| Compound | Space group | System | Method | Remark | Total magnetic moment per atom [μB/atom] |
|---|---|---|---|---|---|
| PbRuTeO6 | P312, #149 | at 5 gigapascals | DFT (LDA) | - | 0.2 |
| SmYO2Br2 | Imma, #74 | +1% (001) biaxial strain | HSE06+D3(BJ) | - | 0.8 |
| TiCo4Al3 | I4/mmm | - | DFT-r2SCAN | - | 0.2 |
| Sr2CrNbO6 | C2/m, #12 | - | CAM-B3LYP | not the ground state | 0.3 |